## Laves phase Mg2Cu3Si
r2SCAN results
ΔE for the lowest-energy site swap of two unlike atoms: 0.71 eV

## silver magnesium indium selenide AgMgInSe3 (Cm, no. 8)
r2SCAN+rVV10 results
ΔE for the lowest-energy site swap of two unlike atoms: 0.15 eV

## cubic FeGe
r2SCAN results
ΔE for the lowest-energy site swap of two unlike atoms: 2.01 eV

## calcium silicide Ca5Si3 (I4/mcm, no. 140)
r2SCAN results
remark: another defect is cheaper
ΔE for the lowest-energy site swap of two unlike atoms: 3.41 eV

## titanium copper silicide TiCuSi (Pnma, no. 62)
r2SCAN results
ΔE for the lowest-energy site swap of two unlike atoms: 1.49 eV

## RuCuZn2 intermetallic (Fm-3m, no. 225), elements: metals
r2SCAN results
ΔE for the lowest-energy site swap of two unlike atoms: 0.15 eV

## silver mercury indium telluride Ag3Hg2In3Te8 (P-4, no. 81)
r2SCAN results
ΔE for the lowest-energy site swap of two unlike atoms: 0.14 eV

## sodium magnesium antimonide NaMgSb (P4/nmm, no. 129)
r2SCAN+rVV10 results
ΔE for the lowest-energy site swap of two unlike atoms: 1.32 eV